DFT results

compound & case & method & remark & result \\
\hline
o-phase Hf0.5Zr0.5O2 with W(001) top and bottom electrodes & O atom (bonded to 2 Hf at 2.03 to 2.29 Å and 1 Zr at 2.07 Å; 4.4 Å into the orthorhombic Hf0.5Zr0.5O2 from the electrode's outer plane that the polarization points away from) in a stack & LAK ΔSCF on r2SCAN geometries & atoms' shifts narrowly missed their lab check; one small model of the interface; the shift's zero is unsure by a few tenths of an eV & O 1s core-electron binding-energy shift ΔEb against the average of the orthorhombic Hf0.5Zr0.5O2 region 3–5.5 Å from the metal -0.29 eV \\
amorphous HfO2/amorphous InGaZn4O7 heterostructure & O atom (bonded to 3 Hf at 2.08 to 2.22 Å; 3.9 Å from the defect's centre; 1.7 Å into the amorphous HfO2 from the interface) at an O vacancy with 2 N in place of 2 O beside it (charge 0; 1.1 Å into the amorphous InGaZn4O7 from the interface) in a stack & HSE06 ΔSCF & atoms' shifts narrowly missed their lab check; one small model of the interface; includes a wider rearrangement of the stack; includes this model's interface dipole & ΔBE(O 1s) vs. the interior mean of defect-free amorphous InGaZn4O7 -0.72 eV \\